Relaxed structures from a DFT study of these cases:
- Sn on Ga's site with added H near the interface of amorphous Al2O3 on β-Ga2O3(-201)
- Sn on Ga's site near the interface of amorphous Al2O3 on β-Ga2O3(-201)

They can include metastable forms and reference structures, such as a clean host or a free molecule. Learned potentials proposed many of the starting structures, and made any amorphous part.

A periodic cell (Al48Ga59HO162Sn, charge +1, net moment 1 μB), relaxed in r2SCAN:
271
Lattice="10.5862 0 0 0.3246 10.5813 0 0 0 25.3893" pbc="T T T"
Al 0.443 9.935 0.029
Ga 5.95 8.684 0.13
Ga 3.664 6.657 0.208
Ga 9.864 2.259 0.345
Ga 7.813 0.143 0.428
Ga 1.677 4.239 0.432
O 3.362 4.859 0.823
O 5.431 6.942 0.787
O 7.585 9.078 1.045
O 0.973 2.676 1.086
O 0.384 5.516 1.07
O 4.747 9.951 1.107
O 9.573 0.47 1.188
O 3.865 1.912 1.236
O 6.19 4.017 1.158
O 8.373 6.131 1.157
O 6.633 1.431 1.267
O 2.596 7.689 1.277
O 10.474 8.489 1.305
O 1.833 10.428 1.311
O 8.803 3.381 1.416
Ga 6.445 5.88 2.01
Ga 4.327 3.761 2.078
Ga 2.066 1.601 2.222
Ga 1.026 7.179 2.228
Ga 8.68 8.018 2.175
Ga 3.198 9.273 2.154
Ga 5.056 0.79 2.41
Ga 7.257 2.896 2.475
Ga 9.372 4.942 2.467
Ga 10.832 10.109 2.624
O 4.931 5.303 3.128
O 2.758 3.204 3.167
O 9.886 6.71 3.249
O 7.113 7.351 3.153
O 3.305 0.382 3.29
O 5.493 2.523 3.328
O 7.657 4.635 3.35
O 2.058 6.032 3.426
O 4.272 8.188 3.414
O 1.48 8.826 3.396
O 0.622 1.072 3.487
O 9.252 9.436 3.455
O 6.439 10.256 3.509
O 8.31 1.767 3.599
O 10.509 3.933 3.571
Ga 3.773 6.493 3.936
Ga 5.977 8.53 3.991
Ga 7.785 0.096 4.132
Ga 9.999 2.263 4.127
Ga 1.651 4.355 4.055
Ga 3.187 0.521 5.137
Ga 9.75 6.881 5.11
Ga 5.372 2.649 5.177
Ga 7.555 4.77 5.19
Ga 1.378 8.95 5.228
O 4.882 0.965 5.717
O 9.255 5.214 5.73
O 0.838 7.282 5.744
O 7.064 3.089 5.753
O 3.056 9.438 5.751
O 4.218 3.842 5.929
O 1.487 4.49 5.926
O 6.403 5.962 5.928
O 3.657 6.606 5.853
O 8.604 8.052 5.931
O 5.855 8.709 5.88
O 7.683 0.258 5.976
O 2.059 1.717 5.952
O 9.867 2.392 5.982
O 10.792 10.164 5.964
Ga 2.677 3.252 6.95
Ga 4.847 5.383 6.915
Ga 1.899 6.231 6.936
Ga 7.047 7.49 6.925
Ga 4.096 8.347 6.915
Ga 9.227 9.589 6.949
Ga 6.253 10.477 6.941
Ga 0.5 1.135 6.952
Ga 8.108 2.024 6.984
Ga 10.29 4.143 6.962
O 9.318 0.775 7.979
O 6.555 1.432 7.988
O 0.919 2.901 7.976
O 8.742 3.563 8.01
O 3.105 5.023 7.974
O 0.352 5.653 8.006
O 5.275 7.122 7.953
O 2.529 7.771 7.954
O 7.458 9.225 7.962
O 4.721 9.883 7.964
O 1.534 0.076 8.2
O 3.71 2.202 8.204
O 5.88 4.326 8.195
O 8.07 6.431 8.198
O 10.257 8.537 8.202
Ga 3.242 0.502 8.718
Ga 5.409 2.638 8.74
Ga 9.769 6.855 8.738
Ga 1.377 8.968 8.722
Ga 7.572 4.758 8.754
Ga 9.197 0.912 9.821
Ga 0.797 3.037 9.819
Ga 2.994 5.149 9.83
Ga 5.173 7.258 9.806
Ga 7.345 9.367 9.809
O 0.3 1.361 10.396
O 2.474 3.49 10.422
O 4.675 5.599 10.428
O 6.858 7.694 10.406
O 9.026 9.819 10.401
O 3.121 0.641 10.587
O 8.044 2.111 10.602
O 5.308 2.762 10.61
O 7.478 4.888 10.631
O 9.664 6.996 10.619
O 4.011 8.458 10.568
O 1.248 9.095 10.591
O 6.19 10.574 10.568
O 10.255 4.227 10.661
O 1.847 6.318 10.684
Ga 1.351 0.279 11.59
Ga 6.493 1.513 11.598
Ga 3.545 2.371 11.581
Ga 8.665 3.647 11.62
Ga 5.735 4.517 11.636
Ga 0.256 5.787 11.621
Ga 2.461 7.905 11.596
Ga 10.077 8.748 11.608
Ga 4.657 9.98 11.582
Ga 7.889 6.642 11.653
O 1.994 1.819 12.6
O 4.174 3.895 12.602
O 2.87 9.63 12.624
O 10.709 10.274 12.619
O 4.736 1.138 12.661
O 6.932 3.286 12.703
O 9.093 5.421 12.72
O 6.349 6.048 12.691
O 0.687 7.559 12.736
O 8.55 8.161 12.668
O 7.514 0.451 12.826
O 9.695 2.569 12.809
O 5.721 8.928 12.802
O 3.511 6.968 12.908
O 1.222 4.755 13.039
Ga 9.215 0.887 13.336
Ga 0.802 2.956 13.353
Ga 7.394 9.354 13.415
Ga 5.239 7.297 13.455
Sn 3.116 5.17 13.742
H 0.574 5.49 14.204
Al 4.665 1.148 14.449
Al 2.781 9.706 14.392
Al 6.893 3.356 14.497
Al 8.959 5.527 14.515
Al 0.492 7.786 14.516
O 10.673 6.039 14.91
O 4.439 10.105 14.896
O 6.256 1.758 14.981
O 8.527 3.884 15.008
O 1.281 0.209 15.112
O 2.115 8.225 15.133
O 9.047 0.974 15.171
O 0.706 2.857 15.173
O 3.532 2.26 15.291
O 5.701 4.504 15.255
O 5.289 7.341 15.317
O 7.231 9.475 15.261
O 7.95 6.686 15.353
O 9.927 8.784 15.401
O 2.853 4.811 15.934
Al 1.827 1.669 15.952
Al 7.267 0.687 16.122
Al 4.277 3.711 16.088
Al 6.411 6.118 16.095
Al 9.623 2.761 16.17
Al 5.506 9.047 16.158
Al 10.438 10.382 16.202
Al 8.408 8.304 16.449
Al 1.393 5.14 16.93
O 5.603 0.124 17.039
O 7.96 2.29 17.005
Al 2.273 8.371 16.956
O 0.072 1.407 17.107
O 10.387 4.246 17.097
O 3.892 9.079 17.237
O 8.668 10.208 17.245
O 1.388 6.876 17.332
O 6.665 7.996 17.327
O 2.571 1.083 17.526
O 6.975 5.16 17.494
O 0.99 9.518 17.45
O 4.754 3.53 17.734
O 9.267 7.225 17.702
Al 4.058 0.165 17.918
Al 7.193 3.387 18.206
Al 1.037 0.49 18.306
O 1.927 4.356 18.427
Al 8.335 5.874 18.448
Al 0.272 7.484 18.731
Al 7.741 0.473 18.858
Al 10.46 4.093 18.893
Al 3.597 4.153 18.888
O 8.631 4.176 19.011
O 6.61 1.918 19.136
Al 6.586 8.191 19.132
O 10.547 5.828 19.57
O 2.057 7.901 19.626
O 4.357 0.447 19.653
O 4.186 5.591 19.702
O 7.485 6.749 19.735
O 4.883 8.329 19.715
O 7.493 9.573 19.706
O 9.085 0.659 19.915
O 0.412 2.77 19.909
O 10.259 8.623 19.941
O 1.137 0.163 19.96
O 3.492 2.912 20.141
Al 3.56 7.182 20.164
Al 5.195 2.093 20.286
Al 4.398 9.721 20.795
Al 10.477 1.261 20.93
Al 1.893 3.033 20.852
Al 1.202 9.114 20.872
Al 9.018 9.591 20.906
O 5.841 3.731 20.974
Al 0.274 5.829 21.317
Al 5.024 5.303 21.353
Al 7.965 6.48 21.427
O 1.61 4.653 21.662
O 4.054 6.864 21.841
O 2.896 9.422 21.765
O 9.21 5.231 21.876
O 8.625 8.02 21.94
O 10.572 10.232 21.942
O 5.401 1.475 21.969
O 1.528 1.793 21.99
O 0.878 7.33 22
O 6.381 6.252 22.092
O 5.52 9.318 22.088
O 9.45 2.193 22.256
O 8.117 10.529 22.332
Al 6.135 0.067 22.758
Al 5.595 3.135 22.767
O 4.269 4.399 22.757
Al 5.456 7.648 22.845
Al 8.868 3.723 22.913
Al 9.23 0.641 23.237
Al 2.625 4.758 23.155
O 7.172 3.708 23.509
Al 3.082 9.409 23.561
Al 1.716 1.713 23.703
Al 0.96 7.367 23.737
Al 8.604 8.284 23.692
O 6.895 7.963 24.004
O 3.035 0.525 24.112
O 2.046 3.407 24.148
O 2.172 6.125 24.212
O 9.848 7.033 24.243
O 4.246 8.163 24.204
O 1.504 8.95 24.261
O 0.212 1.022 24.377
O 5.251 2.413 24.408
O 9.742 4.125 24.423
O 9.39 9.721 24.417
O 6.177 10.495 24.51
O 8.234 1.663 24.685
Al 4.469 0.969 25.146
Al 6.798 2.875 25.149
Al 9.567 5.647 25.294

A periodic cell (Al48Ga59HO162Sn, charge +2), relaxed in r2SCAN:
271
Lattice="10.5862 0 0 0.3246 10.5813 0 0 0 25.3893" pbc="T T T"
Al 0.462 9.931 0.027
Ga 5.974 8.677 0.129
Ga 3.683 6.653 0.214
Ga 9.881 2.252 0.348
Ga 7.828 0.141 0.419
Ga 1.692 4.231 0.444
O 3.378 4.854 0.829
O 5.449 6.94 0.794
O 7.603 9.076 1.047
O 0.984 2.671 1.097
O 0.401 5.513 1.077
O 4.767 9.947 1.106
O 9.591 0.466 1.183
O 3.882 1.908 1.241
O 6.209 4.017 1.163
O 8.392 6.133 1.162
O 6.654 1.429 1.27
O 2.616 7.684 1.285
O 10.49 8.487 1.308
O 1.851 10.425 1.313
O 8.819 3.381 1.416
Ga 6.46 5.878 2.017
Ga 4.344 3.757 2.084
Ga 2.083 1.595 2.226
Ga 1.042 7.177 2.231
Ga 8.695 8.017 2.178
Ga 3.217 9.27 2.155
Ga 5.074 0.786 2.41
Ga 7.273 2.894 2.476
Ga 9.389 4.941 2.469
Ga 10.847 10.106 2.623
O 4.946 5.301 3.14
O 2.773 3.201 3.176
O 7.128 7.35 3.163
O 3.321 0.377 3.296
O 5.509 2.519 3.335
O 9.901 6.71 3.257
O 7.674 4.633 3.359
O 2.069 6.034 3.443
O 4.282 8.19 3.432
O 1.494 8.825 3.401
O 0.637 1.066 3.495
O 9.269 9.435 3.462
O 6.449 10.255 3.523
O 8.322 1.769 3.611
O 10.52 3.935 3.585
Ga 3.786 6.492 3.943
Ga 5.99 8.528 4
Ga 7.799 0.095 4.133
Ga 10.014 2.26 4.129
Ga 1.664 4.354 4.06
Ga 3.195 0.514 5.14
Ga 9.76 6.884 5.114
Ga 5.381 2.644 5.18
Ga 7.569 4.769 5.196
Ga 1.385 8.952 5.227
O 4.884 0.966 5.74
O 7.067 3.094 5.772
O 9.265 5.221 5.753
O 0.843 7.29 5.767
O 3.057 9.439 5.78
O 1.501 4.493 5.94
O 3.666 6.605 5.874
O 8.611 8.051 5.942
O 5.858 8.703 5.899
O 7.688 0.257 5.983
O 2.072 1.712 5.965
O 9.879 2.394 5.988
O 4.234 3.835 5.957
O 6.418 5.956 5.955
O 10.802 10.162 5.98
Ga 4.862 5.38 6.927
Ga 1.909 6.233 6.94
Ga 7.058 7.49 6.937
Ga 4.104 8.341 6.93
Ga 9.229 9.592 6.949
Ga 6.258 10.471 6.949
Ga 0.504 1.139 6.954
Ga 8.117 2.022 6.984
Ga 2.684 3.245 6.955
Ga 10.304 4.145 6.97
O 9.323 0.778 7.987
O 6.565 1.425 8.004
O 0.93 2.907 7.989
O 8.752 3.56 8.017
O 3.113 5.025 7.994
O 0.377 5.655 8.04
O 5.276 7.116 7.985
O 2.536 7.764 7.998
O 7.459 9.224 7.976
O 4.728 9.87 7.996
O 1.532 0.091 8.221
O 3.713 2.206 8.234
O 5.881 4.338 8.243
O 8.075 6.436 8.226
O 10.247 8.542 8.216
Ga 3.245 0.501 8.717
Ga 5.421 2.634 8.742
Ga 9.777 6.856 8.747
Ga 1.366 8.981 8.7
Ga 7.592 4.755 8.76
Ga 9.189 0.92 9.825
Ga 0.785 3.054 9.828
Ga 3.007 5.132 9.83
Ga 5.182 7.244 9.832
Ga 7.343 9.368 9.82
O 0.291 1.377 10.413
O 2.478 3.481 10.447
O 6.861 7.696 10.435
O 9.021 9.828 10.416
O 4.659 5.602 10.502
O 3.115 0.611 10.601
O 8.032 2.117 10.613
O 5.303 2.76 10.624
O 10.215 4.245 10.625
O 7.49 4.899 10.648
O 9.698 7.01 10.639
O 1.232 9.097 10.588
O 6.18 10.564 10.6
O 4.023 8.39 10.695
O 1.959 6.246 10.907
Ga 1.332 0.292 11.593
Ga 6.493 1.511 11.617
Ga 3.546 2.326 11.566
Ga 8.671 3.64 11.635
Ga 5.782 4.492 11.613
Ga 2.397 7.966 11.607
Ga 10.062 8.757 11.635
Ga 4.658 9.978 11.621
Ga 0.206 5.77 11.669
Ga 7.903 6.642 11.679
O 2.004 1.793 12.633
O 4.208 3.881 12.628
O 10.708 10.279 12.625
O 4.728 1.165 12.689
O 6.937 3.307 12.719
O 6.319 6.048 12.679
O 8.54 8.172 12.671
O 2.854 9.617 12.659
O 7.512 0.455 12.832
O 9.677 2.55 12.826
O 9.109 5.438 12.756
O 0.709 7.546 12.796
O 5.715 8.94 12.848
O 1.151 4.602 12.885
O 3.45 7.029 13.262
Ga 9.202 0.874 13.362
Ga 0.768 2.874 13.418
Sn 2.938 5.078 13.412
Ga 7.404 9.373 13.437
Ga 5.348 7.307 13.516
H 3.004 7.451 14.124
Al 2.774 9.829 14.427
Al 4.662 1.239 14.502
Al 6.883 3.405 14.528
Al 9.128 5.515 14.588
Al 0.505 7.682 14.607
O 4.434 10.186 14.923
O 6.284 1.786 14.984
O 1.271 0.301 15.135
O 8.544 3.896 15.056
O 0.188 5.997 15.103
O 2.204 8.233 15.101
O 9.074 1.002 15.191
O 0.74 2.96 15.238
O 5.648 4.559 15.213
O 3.513 2.358 15.332
O 2.894 5.108 15.336
O 7.996 6.696 15.304
O 5.33 7.387 15.345
O 7.258 9.507 15.269
O 9.973 8.791 15.412
Al 1.841 1.751 16.045
Al 6.442 6.09 15.976
Al 7.284 0.715 16.138
Al 9.614 2.764 16.229
Al 4.092 3.885 16.166
Al 5.564 9.087 16.191
Al 10.464 10.394 16.211
Al 1.31 5.168 16.507
Al 8.448 8.318 16.465
O 5.628 0.16 17.049
O 7.952 2.298 17.041
Al 2.343 8.336 17.022
O 0.1 1.412 17.132
O 10.454 4.197 17.205
O 3.949 9.075 17.246
O 8.713 10.227 17.246
O 1.482 6.81 17.321
O 2.641 4.174 17.439
O 6.941 5.243 17.418
O 6.741 8.09 17.35
O 1.05 9.506 17.422
O 2.603 1.063 17.551
O 5.088 3.518 17.691
O 9.305 7.191 17.706
Al 4.089 0.166 17.936
Al 6.979 3.402 18.128
Al 1.068 0.464 18.309
Al 8.223 5.932 18.395
Al 0.318 7.408 18.718
Al 3.797 4.114 18.759
Al 7.791 0.519 18.864
Al 10.211 4.085 18.952
O 8.462 4.238 19.01
Al 6.619 8.257 19.141
O 6.627 1.898 19.168
O 10.703 5.736 19.561
O 2.103 7.908 19.576
O 4.371 0.443 19.674
O 4.163 5.568 19.661
O 7.483 6.797 19.737
O 4.912 8.343 19.708
O 7.546 9.617 19.72
O 9.161 0.68 19.891
O 0.479 2.851 19.854
O 10.3 8.582 19.924
O 1.178 0.16 19.964
O 3.48 2.924 20.011
Al 3.599 7.18 20.128
Al 5.217 2.061 20.293
Al 1.94 3.054 20.843
Al 4.415 9.713 20.809
Al 10.535 1.26 20.927
Al 1.231 9.097 20.862
Al 9.06 9.589 20.895
O 5.811 3.717 20.955
Al 5.028 5.296 21.347
Al 0.327 5.81 21.321
Al 7.987 6.485 21.418
O 1.663 4.647 21.677
O 9.244 5.227 21.84
O 4.086 6.857 21.805
O 2.915 9.407 21.767
O 8.651 8.022 21.936
O 10.603 10.225 21.928
O 5.402 1.468 21.982
O 1.569 1.804 21.967
O 0.919 7.322 21.989
O 6.404 6.231 22.085
O 5.55 9.309 22.088
O 9.499 2.2 22.239
O 8.147 10.546 22.317
Al 6.165 0.061 22.756
Al 5.61 3.129 22.769
O 4.289 4.396 22.761
Al 5.484 7.636 22.839
Al 8.895 3.723 22.906
Al 9.257 0.642 23.228
Al 2.651 4.747 23.18
O 7.194 3.698 23.49
Al 3.105 9.399 23.564
Al 1.74 1.707 23.692
Al 0.985 7.364 23.731
Al 8.629 8.278 23.69
O 6.92 7.954 24.001
O 3.059 0.52 24.104
O 2.065 3.394 24.159
O 2.195 6.123 24.216
O 9.873 7.029 24.236
O 4.269 8.148 24.194
O 1.525 8.945 24.262
O 0.236 1.019 24.366
O 5.273 2.414 24.413
O 9.759 4.134 24.416
O 9.409 9.721 24.409
O 6.206 10.492 24.51
O 8.26 1.667 24.68
Al 4.492 0.967 25.146
Al 6.822 2.878 25.147
Al 9.587 5.65 25.297

A periodic cell (Al48Ga59HO162Sn, charge +2), relaxed in r2SCAN:
271
Lattice="10.5862 0 0 0.3246 10.5813 0 0 0 25.3893" pbc="T T T"
Al 0.476 9.919 0.023
Ga 5.987 8.671 0.127
Ga 3.691 6.649 0.207
Ga 7.835 0.135 0.418
Ga 9.89 2.241 0.351
Ga 1.7 4.223 0.445
O 3.385 4.851 0.827
O 5.458 6.934 0.787
O 7.613 9.07 1.047
O 0.991 2.664 1.097
O 0.414 5.51 1.073
O 8.408 6.132 1.148
O 4.776 9.941 1.101
O 9.6 0.458 1.182
O 3.887 1.901 1.236
O 6.213 4.015 1.164
O 6.662 1.426 1.269
O 2.623 7.679 1.278
O 10.501 8.479 1.301
O 1.859 10.416 1.308
O 8.818 3.374 1.403
Ga 6.464 5.871 2.013
Ga 4.349 3.752 2.08
Ga 3.225 9.262 2.148
Ga 2.09 1.587 2.224
Ga 1.051 7.169 2.226
Ga 8.705 8.006 2.171
Ga 5.079 0.78 2.407
Ga 7.277 2.889 2.477
Ga 9.393 4.935 2.456
Ga 10.854 10.097 2.619
O 4.95 5.295 3.139
O 2.778 3.194 3.174
O 7.135 7.341 3.156
O 3.325 0.368 3.291
O 5.51 2.515 3.329
O 7.68 4.63 3.35
O 9.906 6.702 3.25
O 2.073 6.026 3.44
O 4.286 8.181 3.423
O 1.498 8.815 3.399
O 0.644 1.058 3.491
O 9.275 9.425 3.458
O 6.454 10.248 3.514
O 8.329 1.761 3.602
O 10.524 3.928 3.572
Ga 3.79 6.484 3.942
Ga 5.994 8.521 3.989
Ga 7.805 0.087 4.123
Ga 10.021 2.254 4.121
Ga 1.666 4.346 4.057
Ga 3.193 0.502 5.134
Ga 9.76 6.875 5.105
Ga 5.373 2.644 5.174
Ga 7.567 4.766 5.187
Ga 1.385 8.938 5.226
O 4.881 0.962 5.724
O 9.263 5.213 5.745
O 7.062 3.089 5.753
O 0.84 7.278 5.768
O 3.056 9.427 5.775
O 1.497 4.477 5.937
O 6.413 5.947 5.949
O 3.662 6.594 5.871
O 8.617 8.039 5.948
O 5.855 8.696 5.884
O 7.687 0.252 5.972
O 2.072 1.695 5.966
O 9.88 2.388 5.977
O 4.228 3.828 5.959
O 10.801 10.15 5.975
Ga 4.858 5.371 6.933
Ga 1.91 6.217 6.934
Ga 7.05 7.483 6.928
Ga 4.101 8.333 6.926
Ga 9.229 9.587 6.948
Ga 6.252 10.47 6.928
Ga 0.507 1.12 6.95
Ga 8.107 2.019 6.963
Ga 2.684 3.23 6.959
Ga 10.298 4.129 6.961
O 9.321 0.782 7.963
O 6.559 1.422 7.997
O 0.925 2.88 7.978
O 8.74 3.552 8.004
O 3.1 5.015 7.997
O 0.371 5.638 8.033
O 5.273 7.11 7.973
O 2.535 7.747 7.997
O 7.444 9.218 7.951
O 4.73 9.867 7.986
O 1.532 0.064 8.236
O 3.708 2.189 8.239
O 5.878 4.324 8.237
O 8.069 6.427 8.221
O 10.253 8.546 8.233
Ga 3.247 0.483 8.738
Ga 9.772 6.851 8.711
Ga 1.381 8.955 8.739
Ga 5.414 2.625 8.758
Ga 7.583 4.746 8.766
Ga 9.154 0.963 9.788
Ga 0.794 2.986 9.814
Ga 2.963 5.155 9.836
Ga 5.157 7.254 9.823
Ga 7.255 9.387 9.781
O 8.945 9.87 10.324
O 0.268 1.329 10.412
O 2.449 3.494 10.443
O 6.844 7.701 10.412
O 4.628 5.613 10.477
O 5.811 0.011 10.586
O 3.087 0.624 10.618
O 7.99 2.123 10.596
O 5.278 2.774 10.637
O 10.165 4.163 10.563
O 9.714 7.002 10.628
O 4.003 8.458 10.615
O 1.209 9.039 10.642
O 7.469 4.905 10.652
O 1.855 6.29 10.868
Ga 9.948 8.798 11.448
Ga 10.754 5.642 11.541
Ga 1.341 0.281 11.625
Ga 6.463 1.516 11.63
Ga 3.524 2.359 11.596
Ga 8.623 3.616 11.638
Ga 5.732 4.519 11.641
Ga 4.638 9.996 11.643
Ga 7.863 6.64 11.687
Ga 2.487 7.941 11.655
O 1.968 1.816 12.618
O 4.158 3.908 12.638
O 8.543 8.191 12.601
O 10.665 10.225 12.592
O 4.716 1.168 12.701
O 6.923 3.303 12.717
O 9.137 5.44 12.72
O 6.321 6.058 12.697
O 2.866 9.625 12.703
O 7.517 0.439 12.807
O 9.678 2.533 12.808
O 5.718 8.935 12.825
O 1.151 4.646 12.86
O 3.514 6.978 12.994
O 0.801 7.779 13.151
H 0.637 8.76 13.168
Ga 9.199 0.862 13.369
Ga 0.762 2.919 13.413
Sn 2.93 5.182 13.436
Ga 7.398 9.355 13.431
Ga 5.256 7.315 13.502
Al 4.671 1.21 14.516
Al 6.893 3.384 14.528
Al 2.817 9.697 14.523
Al 9.151 5.511 14.56
O 6.303 1.761 14.967
O 8.561 3.888 15.026
Al 0.67 7.591 15.037
O 4.48 10.149 14.952
O 1.297 0.258 15.117
O 0.21 5.889 15.138
O 9.093 0.969 15.193
O 0.752 2.946 15.233
O 5.651 4.527 15.203
O 3.526 2.328 15.34
O 8.017 6.678 15.29
O 5.355 7.379 15.337
O 7.292 9.489 15.267
O 2.889 5.067 15.355
O 2.283 8.249 15.387
O 10.002 8.744 15.524
Al 6.448 6.061 15.924
Al 1.853 1.708 16.011
Al 7.296 0.706 16.141
Al 9.627 2.754 16.224
Al 4.094 3.863 16.159
Al 5.566 9.077 16.21
Al 10.485 10.372 16.252
Al 1.312 5.102 16.532
Al 8.433 8.312 16.461
O 5.663 0.18 17.049
O 7.958 2.309 17.016
O 0.113 1.412 17.123
O 10.453 4.156 17.226
O 1.366 6.813 17.279
Al 2.389 8.342 17.275
O 4.015 9.104 17.338
O 8.716 10.243 17.267
O 6.918 5.234 17.394
O 6.754 8.104 17.359
O 2.647 4.179 17.47
O 1.051 9.535 17.497
O 2.621 1.079 17.552
O 5.091 3.491 17.689
O 9.257 7.171 17.719
Al 4.125 0.201 17.939
Al 6.977 3.388 18.108
Al 1.086 0.503 18.322
Al 8.177 5.914 18.39
Al 0.241 7.378 18.686
Al 3.817 4.107 18.766
Al 7.806 0.51 18.869
Al 10.196 4.074 18.964
O 8.445 4.234 19.008
Al 6.644 8.259 19.143
O 6.651 1.896 19.17
O 2.209 7.946 19.41
O 10.708 5.727 19.562
O 4.4 0.455 19.684
O 4.194 5.565 19.658
O 7.477 6.784 19.745
O 4.96 8.338 19.741
O 7.574 9.608 19.736
O 9.178 0.672 19.898
O 0.481 2.848 19.865
O 10.342 8.566 19.92
O 1.201 0.184 19.977
O 3.498 2.925 20.026
Al 3.643 7.183 20.115
Al 5.245 2.062 20.302
Al 1.951 3.049 20.844
Al 1.255 9.124 20.84
Al 4.443 9.716 20.805
Al 10.544 1.264 20.936
Al 9.082 9.583 20.897
O 5.832 3.717 20.963
Al 0.34 5.802 21.317
Al 5.043 5.292 21.35
Al 7.996 6.474 21.42
O 1.673 4.641 21.678
O 2.93 9.39 21.741
O 9.258 5.219 21.839
O 4.096 6.853 21.799
O 0.971 7.319 21.948
O 8.676 8.009 21.927
O 10.621 10.215 21.926
O 5.433 1.47 21.989
O 1.577 1.806 21.974
O 6.416 6.227 22.096
O 5.551 9.318 22.108
O 9.506 2.192 22.244
O 8.166 10.528 22.325
Al 6.184 0.06 22.765
Al 5.627 3.13 22.777
O 4.304 4.394 22.765
Al 5.497 7.634 22.839
Al 8.909 3.719 22.911
Al 9.272 0.635 23.234
Al 2.664 4.739 23.18
O 7.211 3.699 23.499
Al 3.125 9.395 23.548
Al 1.754 1.702 23.697
Al 1.011 7.365 23.699
Al 8.646 8.278 23.679
O 6.938 7.955 23.996
O 3.078 0.514 24.093
O 2.08 3.389 24.163
O 2.209 6.123 24.204
O 9.901 7.026 24.21
O 4.281 8.142 24.19
O 1.543 8.944 24.244
O 0.25 1.012 24.367
O 5.288 2.412 24.417
O 9.78 4.134 24.413
O 9.428 9.712 24.409
O 6.227 10.491 24.518
O 8.273 1.658 24.677
Al 4.506 0.963 25.144
Al 6.839 2.876 25.154
Al 9.61 5.655 25.284
